Computed values

Formula & Symmetry & Theory & Remark & Net moment [μB per atom] \\
\hline
PbTi3(P2O7)4 & R3, no. 146 & r²SCAN+U+rVV10 & - & 0.00 \\
Pd5Se2 (palladium selenide) & C2/c, no. 15 & r²SCAN & - & 0.00 \\
B3C3N2 & P-6m2, no. 187 & r²SCAN & - & 0.00 \\
YV3O6 & C2/m & r²SCANh & - & 0.00 \\
Tl4Au6Se5 (thallium gold selenide) & P31m, no. 157 & r²SCAN+rVV10 & - & 0.00 \\
Ag4AuRu3(SO4)8 & C2/m, no. 12 & r²SCAN & the magnetic order is undecided & 0.06 \\
KBa7Fe3GeS16 & Pm, no. 6 & r²SCAN+rVV10 & the magnetic order is undecided & 0.14 \\
RhPd6Ag7Zn6 intermetallic & Cm, no. 8 & r²SCAN & - & 0.00 \\
Ta6CN2 & P-31m & r²SCAN & - & 0.00 \\
clinopyroxene ZnSiO3 & - & r²SCAN+rVV10 & - & 0.00 \\
Y3ZnPO3F2 & P4/nmm, no. 129 & r²SCAN & - & 0.00 \\
Cs2SnS3 (cesium tin sulfide) & Cmcm, no. 63 & r²SCAN & - & 0.00 \\
eta-Zr3V3N & - & r²SCAN & - & 0.01 \\
LiBaP (lithium barium phosphide) & P63/mmc, no. 194 & HSE & - & 0.00 \\
Sr4Bi2O (strontium bismuth oxide) & I4/mmm, no. 139 & r²SCAN+rVV10 & - & 0.00 \\
NbZnAlGe (niobium zinc aluminum germanide) & I-4m2, no. 119 & GGA-PBEsol & - & 0.00 \\
MgNiPt5Au3 intermetallic & Pmm2, no. 25 & r²SCAN & the magnetic order is undecided & 0.00 \\
MgIr2Al & Fm-3m & r²SCAN & - & 0.00 \\
Bi2Al4O9 (bismuth aluminum oxide) & Pbam, no. 55 & r²SCAN & - & 0.00 \\
ZrBe2C2 (zirconium beryllium carbide) & P-3m1, no. 164 & r²SCAN & - & 0.00 \\
Zr3Ni5Pt4 intermetallic & P-3m1, no. 164 & r²SCAN & - & 0.00 \\
Sr2Lu4Si9CN16 & Cm, no. 8 & r²SCAN & - & 0.00 \\
AlTaO4 (aluminum tantalum oxide) & P3121, no. 152 & r²SCAN & - & 0.00 \\
Eu4MgC3P2 & I-4m2 & r²SCAN & the magnetic order is undecided & 2.80 \\